Computed values

PbCdSn2Te4 [#10] / HSE06 hybrid DFT / calculated highest occupied to lowest unoccupied eigenvalue gap 0.000 eV
CrFeAs [#189], Nb_Cr, 1 in 9 / optPBE-vdW (remark: not the ground state) / density of electronic states g(E) within roughly 0.4 eV on either side of the Fermi level 1.000 states/eV per atom / DOS spin polarization near E_F 18.77 % / net magnetic moment of the simulation cell (spin only) 14.13 μ_B / largest single-site spin moment (m_max) 2.040 μ_B
BaCdOS [#186], (11-20) facet, 10.4 Å film / GGA-PBEsol / ionization potential (IP) 4.6 eV
orthorhombic La2CoO4, P_O (6-fold site), 1 in 16 / HSE06 hybrid DFT / substitution energy E_sub 6.6 eV
Nb2IrCo3 [#194], (10-10) facet, 4.1 Å film / HSE12s / calculated E_gap 0.0 eV
W3MoSe3Te5 [#156], Pt_W (next to 6 Se), 1 in 9 / r²SCAN+rVV10 / substitution energy E_sub 2.4 eV
Ti9Zn3C2N [#164] / HISS / density of electronic states g(E) within roughly 0.4 eV on either side of the Fermi level 0.437 states/eV per atom
Hf2Ir [Fd-3m], Sc substituting for Hf (6-fold site), 1 in 16 / r2SCAN meta-GGA / unit cell dimension a 12.34 angstrom / ⟨d_NN⟩ (dopant site, 6-fold coordination) 2.815 angstrom / change in average atomic volume -0.191 %
CaPS3 [C2/m], sheet, 1 layer / rev-vdW-DF2 / average nearest-neighbor distance 2.205 angstrom / thickness d from the bottommost to the topmost atom 3.391 angstrom / unit cell dimension a 6.513 angstrom
Co3Pd3Ni [#160] / vdW-DF2 / net magnetization 0.9 μB/atom
Pd3AuSn6 [#166], (11-20) facet, 4.4 Å film / r²SCAN+SOC / density of electronic states g(E) within roughly 0.2 eV on either side of the Fermi level 0.493 states/eV per atom
Mg2NiGa3 [#63], (010) facet, 8.5 Å film / DFT-LDA / electron work function 4.0 eV
HfS3 [#11], La_Hf, 1 in 8 / DD-RSH-CAM / calculated widest DOS gap near the Fermi level E_F 1.551 eV / calculated highest occupied to lowest unoccupied eigenvalue gap 0.565 eV / net magnetic moment of the simulation cell (spin only) 1 μ_B / largest single-site spin moment (m_max) 0.095 μ_B; vs measured: undoped HfS3 (ZrSe3 type, P21/m): optical gap 2.8 eV (optical absorption)
Al8PAs3Sb4 [#5] / r2SCAN meta-GGA / calculated widest DOS gap near the Fermi level E_F 1.503 eV / calculated highest occupied to lowest unoccupied eigenvalue gap 1.503 eV
PdNi2Zn3 [#123] / rev-vdW-DF2 / density of electronic states g(E) within roughly 0.2 eV on either side of the Fermi level 0.332 states/eV per atom
AlN [#136], (110) facet, 5.6 Å film / HSE06 hybrid DFT / conduction band minimum below the vacuum level 3.7 eV; vs measured: AlN (P63mc): electron affinity 1.9 eV
Y2Sc2Cu4O4TeSe3 [#107] / r2SCAN meta-GGA / average electron effective mass 1.79 m0
Ir3Ni [Pmmm], (110) surface, 6.5 Å film / HSEsol (remark: doubtful: it includes the strain energy of another functional's geometry) / surface formation energy 2.8 J m⁻²
Ag7Cu2 [#2], (100) facet, 19.2 Å film / HSE06 hybrid DFT (remark: doubtful: it includes the strain energy of another functional's geometry) / surface formation energy 1.0 J m⁻²
SrN [#12], O_N (6-fold site), 1 in 16 / SevenNet-l3i5 (machine-learned potential) / substitution energy E_sub -4.1 eV
MnCoGe [#194], Mg_Co, 1 in 12 / GGA-PBEsol / substitution energy E_sub 1.5 eV
Mo3CoNi2Si3 [Imm2] / r²SCAN+rVV10 / enthalpy of formation 0.0 eV per atom
2H-WSe2, Pt_W, 12.5% Pt / r²SCAN+rVV10 / unit cell dimension a 3.360 angstrom / c-axis length 13.17 angstrom / ⟨d_NN⟩ (dopant site, 6-fold coordination) 2.557 angstrom / change in average atomic volume 2.077 %
HfTa3N6 [#11], v_Ta⁰ (site 1 of 3), 40-atom cell / r²SCAN+SOC / density of electronic states g(E) within roughly 0.4 eV on either side of the Fermi level 0.173 states/eV per atom